First-principles data

Calculations on an In atom (bonded to 5 O and 1 H; to 6 O without the defect; 2.09 Å from the defect) at an O vacancy holding one H (charge -1; as H on metal; the missing O was bonded to 3 In and 1 Ga; nearest metals Ga at 2.0 Å, Ga at 2.2 Å, In at 2.3 Å, In at 2.3 Å and In at 2.9 Å) in non-crystalline InGaZnO4 with HSE06 on r2SCAN geometries (remark: such values missed their lab check, which had only other elements; a learned potential made the glass; metals trap two of the electrons, and in HSE06 such forms are almost never as stable as charge +1; includes a lasting rearrangement of the glass) yield a nuclear quadrupole interaction constant C_Q(¹¹⁵In) of -132 MHz.